DFT results

r2SCAN meta-GGA predicts that a neutral hafnium-on-titanium antisite in Hf₂RhTi₃ in R3̄m, No. 166 (24-atom supercell, referenced to the pure elements) has an E_form of 0.33 eV. GGA-PBEsol gives a neutral hafnium monovacancy (site 1 of 2) in ordered Hf₁.₅Ti₀.₅N in Amm2, No. 38 (24-atom supercell, referenced to the pure elements) an E_form of 3.79 eV. BEEF-vdW predicts that a neutral hafnium monovacancy (next to 3 C and 3 N) in C₃Hf₆N₂O in P1̄, No. 2 (36-atom supercell, referenced to the pure elements) (remark: doubtful: it includes the strain energy of another functional's geometry) has an E_form of 4.24 eV. BEEF-vdW gives a neutral tungsten-on-tantalum antisite in ordered Ta₀.₅Nb₀.₅W in Fm3̄m, No. 225 (32-atom supercell, referenced to the pure elements) (remark: doubtful: it includes the strain energy of another functional's geometry) an E_form of -0.15 eV.